Computed values

Nb2Se in P4/nmm; r2SCAN+rVV10, for the best-conducting or the mean polarisation (remark: above a zero of ε1 at 0.85 eV that is too damped to count); lowest plasmon energy ħω_p (highest-conductivity or averaged polarization) 21.23 eV
RbHf2Se6 in Immm, wavelength: 633, thickness: 10; r2SCAN+rVV10, for the best-conducting or the mean polarisation (remark: above a zero of ε1 at 2.74 eV that is too damped to count); lowest plasmon energy ħω_p (highest-conductivity or averaged polarization) 14.62 eV
Nb7O21Sr6 in No. 148; r2SCAN+rVV10, for the best-conducting or the mean polarisation; lowest plasmon energy ħω_p (highest-conductivity or averaged polarization) 2.06 eV
Mn3CoSi4 in R3; r2SCAN, for the best-conducting or the mean polarisation (remark: above a zero of ε1 at 0.23 eV that is too damped to count); lowest plasmon energy ħω_p (highest-conductivity or averaged polarization) 21.96 eV
B4PuRu in No. 65, wavelength: 633, thickness: 10; r2SCAN, for the best-conducting or the mean polarisation (remark: above a zero of ε1 at 0.21 eV that is too damped to count); lowest plasmon energy ħω_p (highest-conductivity or averaged polarization) 19.42 eV
ErH6Ni5 in No. 156; r2SCAN, for the best-conducting or the mean polarisation (remark: above a zero of ε1 at 2.15 eV that is too damped to count); lowest plasmon energy ħω_p (highest-conductivity or averaged polarization) 13.79 eV
Fe2CoB2 in Cmmm; r2SCAN, for the best-conducting or the mean polarisation (remark: above a zero of ε1 at 1.81 eV that is too damped to count); lowest plasmon energy ħω_p (highest-conductivity or averaged polarization) 22.87 eV
AlAuY2 in No. 225; r2SCAN, for the best-conducting or the mean polarisation (remark: above a zero of ε1 at 1.13 eV that is too damped to count); lowest plasmon energy ħω_p (highest-conductivity or averaged polarization) 12.00 eV